DFT (PBE) predicts that ZnSiN2 (R3m) (remark: doubtful) has a formation enthalpy of -0.4 eV/atom.
Experiment gives LiO (P63/mmc) a formation enthalpy of -634.3 kJ/mol for Li2O2 (298.15 K). DFT (PBEsol) predicts that hexagonal LiO (P63/mmc) has a formation enthalpy of -1.5 eV/atom.